At the HSE06 level, a pair made of an O-for-As substitution and a Se-for-As substitution in zincblende gallium(III) arsenide in F-43m (charge +1, spin 1/2, about Cs symmetry, nucleus: Ga with 4 As at 2.44 to 2.46 Å, 4.09 Å from the atom with the most spin, mean of 2 alike) (remark: this charge is never the stable one; the isotropic part lacks core polarization) shows a principal ⁶⁹Ga hyperfine value (smallest in size) of 81.2 MHz, a principal ⁶⁹Ga hyperfine value (middle in size) of 83.1 MHz and a principal ⁶⁹Ga hyperfine value (largest in size) of 101 MHz. At the HSE06 level, a pair made of a Mg-for-Ga substitution and a P-for-N substitution in wurtzite gallium(III) nitride (charge 0, spin 1/2, about C3v symmetry, nucleus: Ga with 4 N at 1.93 to 1.98 Å, 4.92 Å from the atom with the most spin, mean of 3 alike) (remark: rough, as it's sensitive to the k-mesh; the isotropic part lacks core polarization) shows a principal ⁶⁹Ga hyperfine value (smallest in size) of -0.63 MHz, a principal ⁶⁹Ga hyperfine value (middle in size) of -8.55 MHz and a principal ⁶⁹Ga hyperfine value (largest in size) of -8.66 MHz.